DFT results

compound & symmetry & system & theory & cell volume per atom [Å^3/atom] \\
\hline
hexagonal GePd$_{2}$ & - & +1% equibiaxial strain in (0001) & HISS & 15 \\
AlAsSSi & P3m1 & - & rev-vdW-DF2 & 23 \\